CO2 on an a-Al2O3 surface with an OH density of 7.2 nm⁻², coverage 0.90 per nm², intact
functional: RPBE-D3//r2SCAN+rVV10
remark: not checked against measurements; one small patch, and a learned potential made the glass; the surface is metastable, as it has a lower form; at best metastable, as a reacted form is lower in r2SCAN+rVV10
adsorption energy, negative when adsorption is favourable: -0.42 eV

SiH3Cl on an a-HfO2 surface with an OH density of 6.7 nm⁻², coverage 0.84 per nm², intact
functional: r2SCAN+rVV10
remark: not checked against measurements; one small patch, and a learned potential made the glass; at best metastable, as a reacted form is lower in r2SCAN+rVV10
adsorption energy, negative when adsorption is favourable: -0.66 eV

Hf(NEt2)4 adsorbed on Si(100)-(2×1), with one OH and one H on each dimer, and every OH on the same side of the row, coverage 0.42 per nm², intact
functional: ωB97M-V//r2SCAN+rVV10
remark: not checked against measurements; at best metastable, as a reacted form is lower in r2SCAN+rVV10
adsorption energy, negative when adsorption is favourable: -1.11 eV

NEt3 adsorbed on amorphous SiO2 with 2.1 OSiMe3 and 2.1 OH per nm², coverage 0.69 per nm², intact
functional: RPBE-D3//r2SCAN+rVV10
remark: not checked against measurements; one small patch, and a learned potential made the glass; the surface is metastable, as it has a lower form
adsorption energy, negative when adsorption is favourable: -0.58 eV